Calculated properties

Calculations on Ga2TeSe (space group P3m1) (P3m1 order with 0% unlike pairs) with rev-vdW-DF2 yield a total energy with respect to the P-6m2 configuration with 33% unlike-atom pairs of 1.019 meV atom⁻¹.